DFT results

Compound, Case, Method, Remark, Result
amorphous Al2O3, "Na on Al's site, mean over sites", HSE06, this method missed its lab check; a learned potential made the glass, "vertical charge transition level above the VBM, charge -1 to -2 3.67 eV; vertical defect level below E_c, charge state -1 to -2 1.79 eV"
amorphous AlN, "Zr on Al's site, mean over sites", HSE06, this method missed its lab check in oxides; a learned potential made the glass; only 3 of 6 sites gave a value; often inside a band, "vertical charge transition level above the VBM, charge +1 to 0 3.74 eV; vertical defect level below E_c, charge state +1 to 0 -0.16 eV"
zirconium-oxygen glass (33.3 at.% Zr and 66.7 at.% O), "W-for-Zr substitution, mean over sites", HSE06, this method missed its lab check; a learned potential made the glass, "vertical charge transition level above the VBM, charge +2 to +1 4.06 eV; vertical defect level below E_c, charge state +2 to +1 1.15 eV; vertical charge transition level above the VBM, charge +1 to +2 1.96 eV; vertical defect level below E_c, charge state +1 to +2 3.25 eV; vertical charge transition level above the VBM, charge +1 to 0 4.67 eV; vertical defect level below E_c, charge state +1 to 0 0.54 eV"
"indium-gallium-zinc-oxygen glass (14.3 at.% In, 14.3 at.% Ga, 14.3 at.% Zn and 57.1 at.% O)", "Cu at an interstitial site, mean over sites", HSE06, this method missed its lab check; a learned potential made the glass; only 2 of 6 sites gave a value, "vertical charge transition level above the VBM, charge +2 to +3 -0.74 eV; vertical defect level below E_c, charge state +2 to +3 3.44 eV; vertical charge transition level above the VBM, charge +2 to +1 3.11 eV; vertical defect level below E_c, charge state +2 to +1 -0.37 eV"
tellurium-oxygen glass (33.3 at.% Te and 66.7 at.% O), "Li at an interstitial site, mean over sites", HSE06, this method missed its lab check; a learned potential made the glass; only 2 of 6 sites gave a value, "vertical charge transition level above the VBM, charge 0 to +1 1.53 eV; vertical defect level below E_c, charge state 0 to +1 2.39 eV"
"hafnium-silicon-oxygen glass (16.7 at.% Hf, 16.7 at.% Si and 66.7 at.% O)", "N-for-O substitution, mean over sites", HSE06, this method missed its lab check; a learned potential made the glass; only 2 of 6 sites gave a value, "vertical charge transition level above the VBM, charge +1 to 0 2.38 eV; vertical defect level below E_c, charge state +1 to 0 3.59 eV"
silicon-oxygen glass (33.3 at.% Si and 66.7 at.% O), "Bi-for-Si substitution, mean over sites", HSE06, this method missed its lab check; a learned potential made the glass; HSE06 spreads holes too much in silica; only 1 of 6 sites gave a value, "vertical charge transition level above the VBM, charge -1 to -2 8.61 eV; vertical defect level below E_c, charge state -1 to -2 -1.05 eV"
hafnium-oxygen glass (33.3 at.% Hf and 66.7 at.% O), "W-for-Hf substitution, mean over sites", HSE06, this method missed its lab check; a learned potential made the glass; only 3 of 6 sites gave a value, "vertical charge transition level above the VBM, charge 0 to -1 5.43 eV; vertical defect level below E_c, charge state 0 to -1 0.17 eV"
amorphous LaAlO3, "F on O's site, mean over sites", HSE06, this method missed its lab check; a learned potential made the glass; only 3 of 6 sites gave a value, "vertical charge transition level above the VBM, charge -1 to 0 2.54 eV; vertical defect level below E_c, charge state -1 to 0 2.69 eV"
yttrium-oxygen glass (40 at.% Y and 60 at.% O), "Sn-for-Y substitution, mean over sites", HSE06, this method missed its lab check; a learned potential made the glass, "vertical charge transition level above the VBM, charge -1 to 0 1.00 eV; vertical defect level below E_c, charge state -1 to 0 4.16 eV"
"silicon-nitrogen-oxygen glass (36.4 at.% Si, 18.2 at.% N and 45.5 at.% O)", "Sb-for-Si substitution, mean over sites", HSE06, this method missed its lab check in oxides; a learned potential made the glass; HSE06 spreads holes too much in silica; only 3 of 6 sites gave a value, "vertical charge transition level above the VBM, charge -1 to 0 0.96 eV; vertical defect level below E_c, charge state -1 to 0 4.37 eV"
titanium-oxygen glass (33.3 at.% Ti and 66.7 at.% O), "O self-interstitial, mean over sites", HSE06, this method missed its lab check; a learned potential made the glass; only 2 of 6 sites gave a value, "vertical charge transition level above the VBM, charge -2 to -1 0.14 eV; vertical defect level below E_c, charge state -2 to -1 4.13 eV"